Simulation summary

Crystal, Space group, Case, Theory, Maximum phase-matched effective nonlinear coefficient at 2090 nm [pm/V], Nonlinear optical figure of merit d²/n³ for phase matching at 2090 nm [pm²/V²], Powder SHG coefficient at 2090 nm [pm/V], Maximum SHG coefficient d for parallel pump and harmonic polarizations at 2090 nm [pm/V]
Cs2TeSe3, Cm, wavelength: 2090, "at 2090 nm, r2SCAN carried to HSE06's gap by Miller's rule", 20.76, 48.74, 20.20, 43.77
NaGaTeSe, #9, wavelength: 2090, "at 2090 nm, r2SCAN carried to HSE06's gap by Miller's rule", 22.77, 38.505, 19.37, 35.22